optPBE-vdW gives a neutral Pd vacancy (site 3 of 4) in CaZr2Pd9 (space group P4/mmm) (24-atom host supercell, chemical potentials taken from the elemental phases) (remark: doubtful: it includes the strain energy of another functional's geometry) a defect formation energy of 1.9 eV. r2SCAN meta-GGA gives a S-on-N substitution (site 7 of 8) in Mo5Cr3N8 (space group P3m1) (dopant: S, 12.5%) a cell parameter a of 2.829 Å, a c-axis lattice parameter of 22.55 Å, an average bond length at the dopant site (6 nearest neighbors) of 2.405 Å and a change in average atomic volume of 5.184 %. r2SCAN meta-GGA gives a neutral interstitial H atom in Lu2GeSiO7 (space group Cm) (33-atom simulation cell) a cell spin magnetic moment of 1 μB and a largest local magnetic moment (spin contribution) of 0.181 μB. r2SCAN meta-GGA predicts that Cs4CaF5 (space group I4/m) has a theoretical E_gap of 0.0 eV.